Computed values

Crystal & Symmetry & Functional & Bulk modulus [GPa] & experiment \\
\hline
Hf3ZrTa2W2Si4 & Pm, #6 & MACE-MPA-0 (machine-learned potential) & 202 & - \\
Hf2AgPdCu2 & I4/mmm, #139 & MACE-MPA-0 (machine-learned potential) & 134 & - \\
Ta2NiSi2 & C2/m, #12 & PBEsol & 231 & - \\
Ta3NbPt8 & Immm & PBEsol & 274 & - \\
Be8Hf3Zr & Fmmm, #69 & PET-OMAD-S (machine-learned potential) & 114 & - \\
MgPtZn & F-43m, #216 & SevenNet-l3i5 (machine-learned potential) & 94 & - \\
SrSiAs2O8 & C2/m & PBEsol & 75 & - \\
AgCd2BSe4 & I-4, #82 & PET-MAD-S 1.6 (machine-learned potential) & 60 & - \\
cubic barium tin oxide & - & r2SCAN & 160 & bulk modulus = 145.87 GPa (ceramic, 298 K, 95% dense, derived from measured E and G) \\
Sr4Zn2SbP3 & Cm, #8 & MACE-MPA-0 (machine-learned potential) & 43 & - \\
Cd4MgZn3S2Te6 & Cm, #8 & PET-OMat-S (machine-learned potential) & 40 & - \\
Mg4Ti2SiGeN8 & Pm, #6 & PET-OMat-S+D3(BJ) (machine-learned potential) & 154 & - \\
Mg3RuPd2Ge3 & P-62m, #189 & HSE06 & 111 & - \\
La8SbAs4S3 & R-3m, #166 & PBEsol & 74 & - \\
YPt2In & P21/m, #11 & PBEsol & 130 & - \\
Cd4O2SeS & I-4, #82 & PBEsol & 77 & - \\